Y2Ga2Ge2N (space group I4/mmm), at 2.5 GPa; DFT-r2SCAN; unit cell dimension a 4.225 Å; lattice constant c 14.34 Å; crystallographic density Dx 6.184 g/cm3; average nearest-neighbour interatomic distance 2.366 Å; shortest bond length from Y to its first coordination sphere 2.287 Å; longest Y bond length in the first coordination shell 2.287 Å
AlCu2Ag2 (space group Imm2), -3% [100] uniaxial strain; DFT-r2SCAN; unit cell dimension a 2.800 Å; b lattice parameter 3.636 Å; lattice constant c 14.12 Å; crystallographic density Dx 8.539 g/cm3; average nearest-neighbour interatomic distance 2.661 Å; shortest bond length from Al to its first coordination sphere 2.607 Å
Ni3PtCo4 (space group C2/m), (100) biaxial strain, ε = -0.75%; DFT-PBEsol; unit cell dimension a 16.93 Å; b lattice parameter 2.518 Å; lattice constant c 4.271 Å; crystallographic density Dx 11.44 g/cm3; average nearest-neighbour interatomic distance 2.450 Å; shortest bond length from Pt to its first coordination sphere 2.479 Å
VMn3Ag3S8 (space group R-3m), (0001) biaxial strain, ε = -0.75%; DFT-PBEsol; unit cell dimension a 6.711 Å; lattice constant c 19.39 Å; crystallographic density Dx 5.240 g/cm3; average nearest-neighbour interatomic distance 2.427 Å; shortest bond length from V to its first coordination sphere 2.370 Å; longest V bond length in the first coordination shell 2.370 Å
tetragonal SrSnO3 (space group I4/mcm), at 3 GPa; DFT-HSE06; unit cell dimension a 5.637 Å; lattice constant c 8.177 Å; crystallographic density Dx 6.502 g/cm3; average nearest-neighbour interatomic distance 2.147 Å; shortest bond length from Sr to its first coordination sphere 2.578 Å; longest Sr bond length in the first coordination shell 2.818 Å [experimental value: SrSnO3 (orthorhombic, Pnma) at ambient pressure: density 6.56 g/cm³ (powder, X-ray density)]
NiNaRbO2 (space group C2/m); PBE+U; unit cell dimension a 12.16 Å; b lattice parameter 3.401 Å; lattice constant c 8.908 Å; β (conventional cell) 111.2 deg
Cd2BiPO6 (space group Cmc21); DFT-PBEsol; unit cell dimension a 8.550 Å; b lattice parameter 11.30 Å; lattice constant c 5.532 Å; crystallographic density Dx 6.966 g/cm3; average nearest-neighbour interatomic distance 1.889 Å
InAg4Sc5 (space group P4/mmm); DFT-r2SCAN; unit cell dimension a 3.434 Å; lattice constant c 17.39 Å; crystallographic density Dx 6.246 g/cm3; average nearest-neighbour interatomic distance 2.969 Å; shortest bond length from In to its first coordination sphere 3.097 Å; longest In bond length in the first coordination shell 3.597 Å
HgZnCu4Ge2S2Se6 (space group Cm), (001) biaxial strain, ε = +3%; DFT-r2SCAN; unit cell dimension a 11.34 Å; b lattice parameter 8.182 Å; lattice constant c 7.736 Å; crystallographic density Dx 5.566 g/cm3; average nearest-neighbour interatomic distance 2.372 Å; shortest bond length from Zn to its first coordination sphere 2.404 Å
WPd2Pt (space group I4/mmm); DFT-r2SCAN; unit cell dimension a 3.839 Å; lattice constant c 8.143 Å; crystallographic density Dx 16.38 g/cm3; average nearest-neighbour interatomic distance 2.714 Å; shortest bond length from Pt to its first coordination sphere 2.714 Å; longest Pt bond length in the first coordination shell 2.798 Å
MnFePd2Ni4 (space group P4/mmm); DFT-PBEsol; unit cell dimension a 3.641 Å; lattice constant c 7.206 Å; crystallographic density Dx 9.706 g/cm3; average nearest-neighbour interatomic distance 2.549 Å; shortest bond length from Ni to its first coordination sphere 2.541 Å; longest Ni bond length in the first coordination shell 2.582 Å
ZnPt3V2 (space group P4/mmm), (110) biaxial strain, ε = -1.6%; DFT-r2SCAN; unit cell dimension a 2.732 Å; lattice constant c 11.17 Å; crystallographic density Dx 14.99 g/cm3; average nearest-neighbour interatomic distance 2.646 Å; shortest bond length from Zn to its first coordination sphere 2.665 Å; longest Zn bond length in the first coordination shell 2.732 Å